Calculated properties

We ran r2SCAN+rVV10 on WF6 adsorbed on a full inhibitor layer of bis(dimethylamino)dimethylsilane (bound by SiMe2(NMe2)2 → SiC4H12N* + C2H6N*; 1.1 per nm²) on bare TiN(100) (1.78 nm² cell) and found that its shortest distance from the molecule's F to the surface's Ti is 2.03 Å, its shortest distance from the molecule's W to the surface's N is 2.10 Å, its height of the precursor's W above the undisturbed layer's top heavy atom is -0.9 Å and its net Bader charge of the adsorbed molecule is -1.70 e.